compound, method, remark, "distance from the C atom to its nearest neighbour, W (charge -2) [Å]", Bader charge of the C atom (charge -2) [e]
Nb on W's site beside C on Se's site in free-standing monolayer 2H-WSe₂, HSE06, "such sites, shapes and spins missed their lab check", 2.02, -1.17